Calculated properties

rhombohedral silver indium selenide (AgInSe2) [R-3m, no. 166], +1.5% uniaxial deformation along [1-100], cell otherwise fixed | PET-OMAD-S (machine-learned potential) | lowest optical phonon frequency at Γ (imaginary shown as negative): 54.64 cm^-1
MoP [P-6m2], +3% shear strain between [0001] and [11-20] | r²SCAN | lowest optical phonon frequency at Γ (imaginary shown as negative): 376.5 cm^-1 | electron-phonon coupling constant λ: 0.284 | electronic mean free path ℓ at 300 K: 10.45 nm
trigonal Al2CaSi2O8 [P-3, no. 147] | AM05 | E_f: -2.9 eV per atom; vs experiment: Al2CaSi2O8 (anorthite, P-1): formation enthalpy = -4232.5 kJ/mol (298 K, ordered, chemically pure natural sample, lead borate solution calorimetry)
tetragonal barium gold indium oxide (Ba2AuInO4) [P4/mmm, no. 123] | LDA | electron band mass: 0.27 m₀
monoclinic lanthanum niobium sulfide (LaNbS4) [P2/c, no. 13] | PBEsol | Debye temperature from elastic wave velocities: 285.1 K
hexagonal zinc sulfide (ZnS) [P6_3mc, no. 186], under uniaxial strain of +0.5% in the [1-100] direction | PBEsol | calculated energy gap: 2.1 eV; vs experiment: unstrained ZnS (sphalerite, F-43m): band gap = 3.6 eV
tetragonal Pt2CuGa intermetallic [P4/mmm, no. 123] | LDA | density of states within about 0.2 eV of the Fermi energy: 0.197 states/eV per atom | Fermi velocity averaged over the Fermi surface: 5.586 10⁵ m/s
rhombohedral Al2RuGa3 intermetallic [R-3m, no. 166] | PBEsol | crystallographic density D_x: 6.530 g/cm3 | mean nearest-neighbour distance: 2.629 angstrom | a-axis lattice constant: 5.153 angstrom | cell parameter along the c axis: 12.08 angstrom | average Al-site bond length (16 nearest neighbors): 3.012 angstrom